| formula | symmetry | method | remark | result |
|---|---|---|---|---|
| tetragonal Ba₃Cu₂O₅Sc₂Te₂ | I4/mmm | PBEsol | - | m_h* (harmonic average over directions) 0.474 m_0 |
| cubic CsPRb₂ | Fm3̄m | PBEsol+D3(BJ) | - | m_h* (harmonic average over directions) 0.755 m_0; Hill-averaged shear modulus G_H 9.84 GPa; isotropic Young's modulus in the Voigt–Reuss–Hill (VRH) scheme 25.26 GPa; elastic modulus C11 25.66 GPa; elastic modulus C12 16.44 GPa |
| rhombohedral LaLiO₆Sn₂ | R3 | PBEsol | - | m_h* (harmonic average over directions) 1.998 m_0; Hill-averaged shear modulus G_H 63.98 GPa; isotropic Young's modulus in the Voigt–Reuss–Hill (VRH) scheme 165.5 GPa; elastic modulus C11 227.1 GPa; elastic modulus C12 96.42 GPa |
| monoclinic Bi₂SSeTe | P2₁/m | LDA | doubtful: the gap is so narrow that the bands may be inverted | m_h* (harmonic average over directions) 0.205 m_0 |